Ca4NSbBr2 in I-4m2, #119; GLLB-SC; calculated band gap 3.23 eV
CoPt2Ni in Cmmm, #65, +2% equibiaxial strain in (010); GGA-PBEsol; density of states within about 0.2 eV of the Fermi level 1.245 states/eV per atom; mean Fermi velocity 2.947 10⁵ m/s; spin polarisation near the Fermi level -64.62 %; largest spin moment on one atom 2.017 μB; energy relative to the unstrained cell 9.596 meV/atom; mean in-plane stress, positive in tension 6.060 GPa
cubic Rb2SiF6 in Fm-3m, +1% uniaxial strain along [001]; r²SCAN; lowest optical phonon at the zone centre (negative if imaginary) 80.10 cm⁻¹; mean electronic relative permittivity 1.883; long-wavelength refractive index (mean over directions) 1.372; birefringence (extraordinary less ordinary index) 0.001; vs experiment: unstrained Rb2SiF6 (Fm-3m): refractive index 1.3534 (at 589 nm)
Fe3Cu3Sb2 in P-4m2, #115; MACE-MPA-0 (machine-learned potential); bulk modulus 113 GPa
ordered In0.5Ga0.5P0.5As0.5 in R3m, #160, +1.5% equibiaxial strain in (0001); DFT-LDA; strain normal to the (0001) plane -0.809 %
ordered TiCl1.5I1.5 in Amm2, #38, -0.5% [100] uniaxial strain; PBE+D3(BJ); largest spin moment on one atom 0.138 μB; energy relative to the unstrained cell 0.193 meV/atom; uniaxial stress, positive in tension -0.294 GPa
CaTi2Ga2 in P4/nmm, #129; GGA-PBEsol; formation energy -0.14 eV/atom
CuGaSTe in R3m, #160, +1% [0001] uniaxial strain; GGA-PBEsol; lowest optical phonon at the zone centre (negative if imaginary) 48.76 cm⁻¹
ordered AgCl0.25I0.75 in P3m1, #156; PBE+D3(BJ); lattice constant a 4.401 Å; lattice constant c 13.99 Å; density 5.997 g/cm³; mean distance to the nearest neighbour 2.782 Å; shortest distance from I to its first shell of neighbours 2.817 Å; longest distance from I to its first shell of neighbours 2.933 Å
Ba3Sn2 in P43212, #96; GGA-PBEsol (remark: doubtful: it includes the strain energy of another functional's geometry); formation energy -0.71 eV/atom
VO in Pm-3m, #221; r²SCAN; bulk modulus 282 GPa
Y4PO4I in C2/m, #12; GGA-PBEsol; calculated smallest direct gap 0.655 eV